Simulation summary

Crystal  Space group  Case  Theory  Remark  Result
tetragonal Ti4AuZn  P4/mmm  niobium atom occupying a titanium lattice site (next to 8 Ti and 4 Zn), substitution level 1/16  PET-OMAD-S (machine-learned potential)  -  energy of substitution 0.3 eV
trigonal MnNi3Zn2  P-3m1  -  MACE-MPA-0 (machine-learned potential)  -  shear modulus (VRH average) 44.75 GPa; Hill-averaged Young's modulus 121.9 GPa; single-crystal elastic constant C11 266.3 GPa; single-crystal elastic constant C12 106.3 GPa; single-crystal elastic constant C13 70.39 GPa; single-crystal elastic constant C33 299.1 GPa
tetragonal Mo7Ag  P4/mmm  neutral molybdenum monovacancy (site 2 of 3), 32 atoms per supercell  GGA-PBEsol  -  electronic density of states near the Fermi level (within about 0.4 eV) 0.880 states/eV per atom
Cu3Sn  P63/mmc  In substituting for Cu, 1 in 18  SevenNet-l3i5 (machine-learned potential)  -  energy of substitution 0.6 eV
tetragonal Nb2MoZn (110) surface  P4/mmm  6.9 Å slab  GGA-PBEsol  -  electronic density of states near the Fermi level (within about 0.2 eV) 0.990 states/eV per atom
tetragonal Ti2Pt9In  P4/mmm  neutral titanium monovacancy, 24 atoms per supercell  r²SCAN  -  mean radial shift ⟨Δr⟩ of the defect's first neighbours (negative if inward) -0.016 angstrom; largest atomic shift in the host crystal 0.116 angstrom
triclinic Au2GeBi2 (010) surface  P-1  6.0 Å slab  SevenNet-l3i5 (machine-learned potential)  -  surface energy γ 0.2 J/m^2
orthorhombic Zr3GaO  Cmcm  -  HSE06  -  calculated band gap 0.0 eV
CoCu2Al4  Cm  (010) surface, 6.9 Å film  GGA-PBEsol  -  work function 4.3 eV
tetragonal ZnCd4Se4S  I-4  -  PET-MAD-S 1.6 (machine-learned potential)  -  θD from elastic constants 204.3 K
MgSn4ZnO6  -  neutral magnesium on the tin site (site 3 of 4) in a sheet, 36 atoms per supercell  HSE06  -  out-of-plane distance between the outermost atoms 2.570 angstrom; mean radial shift ⟨Δr⟩ of the defect's first neighbours (negative if inward) 0.118 angstrom; largest atomic shift in the host crystal 0.200 angstrom
tetragonal Nb2Te  P4/nmm  free-standing 2D crystal, thickness of 2 layers  rVV10  -  electronic density of states near the Fermi level (within about 0.2 eV) 0.771 states/eV per atom
hexagonal NaGaSi  P6_3/mmc  -  GGA-PBEsol  without LO-TO splitting  top zone-centre optical mode 392 cm^-1
tetragonal TmNi2P2 (100) surface  I4/mmm  3.8 Å slab  GGA-PBEsol  -  magnetization M 0.3 Bohr magnetons per atom
Y4CuIn  P21/m  -  HSE06  -  electronic density of states near the Fermi level (within about 0.4 eV) 0.628 states/eV per atom
monoclinic LaY2ScP4  P2/m  -  AM05  -  electronic density of states near the Fermi level (within about 0.4 eV) 0.139 states/eV per atom
Cs5CuO2Te  P4/mmm  Cd substituting for Cu, 1 in 4  r2SCAN+D3(BJ)-ATM  doubtful: it includes the strain energy of another functional's geometry  energy of substitution 1.2 eV
1T-zirconium(IV) telluride  -  platinum atom occupying a zirconium lattice site, substitution level 1/9  PET-OMat-S (machine-learned potential)  doubtful: it includes the strain energy of another functional's geometry  energy of substitution 2.5 eV
β-molybdenum diboride  R-3m  -  PBEsol+DMFT  -  largest long-lived d-shell local moment in the paramagnetic state 0.095 μB; max. d-shell μ_inst 1.721 μB
Ni5Si  -  slab model of the (010) surface, about 11 Å thick, with copper in place of the outermost nickel  GGA-PBEsol  -  work function 4.5 eV
monoclinic Fe4Si5Ge3  C2  -  PET-OMat-S (machine-learned potential)  -  formation energy per atom -0.1 eV per atom
tetragonal SrCo2GeP (100) surface  I4mm  7.5 Å slab  r²SCAN  -  work function 4.0 eV
SrCaSb  I4/mmm  (100) surface, 9.7 Å film  GGA-PBEsol  -  surface energy γ 0.7 J/m^2
tetragonal BeCu2SiSe4  I-42m  arsenic atom occupying a selenium lattice site, substitution level 1/16  HSE06  -  calculated maximum bandgap in the neighbourhood of the Fermi energy 1.141 eV; calculated occupied-unoccupied gap 0.000 eV